First-principles data

compound; method; remark; Δ‡H at 298 K (singlet PES, referenced to separated reactants) [kJ mol⁻¹]
gas-phase reaction of Al(CH3CH(CH3)O)(CH3)2 with CH3SH to form Al(CH3CH(CH3)O)(CH3S)(CH3) and CH4; PW6B95-D3(BJ)//ωB97X-D3(BJ); the same calculation in ωB97M-V missed its lab check on activation energies; 19.3